At the HSE06 hybrid DFT level, Ca4Pt in Pm-3m shows an atomic volume of 37 Å³/atom.
At the rVV10 level, CTe2 in Pa-3 (external pressure of 1.5 GPa) shows an atomic volume of 32 Å³/atom.